InGaTlSb3 (space group Cc); DFT (LDA); theoretical band gap 0.00 eV
Ba$_{4}$Li$_{3}$AgSb$_{4}$ (space group Imm2, #44); HISS+SOC; theoretical band gap 1.01 eV
W$_{2}$Rh$_{2}$CuAl$_{3}$ (space group P4mm, #99), with the lattice vectors of W$_{2}$Ag$_{2}$CuAl$_{3}$; DFT-HSE06; theoretical band gap 0.00 eV
TeAsCl (space group P6$_{3}$mc, #186), +2.4% strain applied along the [1$\bar{1}$00] axis; r²SCAN+D3(BJ); theoretical band gap 1.16 eV
LiLa$_{2}$CuO$_{2}$Se$_{2}$ (space group P$\bar{4}$m2, #115); DFT-HSE06; theoretical band gap 3.08 eV
K$_{2}$MgH$_{3}$F (space group Immm, #71), (001) plane strained biaxially by -1%; DFT-HSE06; theoretical band gap 4.69 eV
HfIr2 (space group Cmmm); HISS; theoretical band gap 0.00 eV
Ta$_{2}$Ag$_{3}$Pd (space group Pm, #6); DFT-r2SCAN; theoretical band gap 0.00 eV
scheelite-type BaWO$_{4}$; GW (G0W0 from HSE06); theoretical band gap 7.52 eV
Hf$_{2}$TiS$_{5}$Se (space group Cm, #8), under uniaxial strain of +4.5% in the [100] direction, other dimensions fixed; HSE06+D3(BJ); theoretical band gap 1.11 eV
MgCd$_{2}$WO$_{6}$ (space group R3, #146); DD-RSH-CAM; theoretical band gap 5.08 eV
PdAuCuZn (space group Pmmm); DFT-HSE06; theoretical band gap 0.00 eV
TiV2C2N (space group C2); vdW-DF-cx; theoretical band gap 0.00 eV
Ga$_{2}$AlAs$_{3}$ (space group Cmc2$_{1}$, #36); GW (G0W0 from r²SCAN); theoretical band gap 1.84 eV
Ta$_{2}$PtCu$_{3}$ (space group R$\bar{3}$m, #166), with the lattice vectors of Ta$_{2}$PtAl$_{3}$; r²SCAN+SOC; theoretical band gap 0.00 eV
Tl$_{2}$CdGeS$_{4}$ (space group I$\bar{4}$2m, #121); GW (G0W0 from HSE06); theoretical band gap 2.05 eV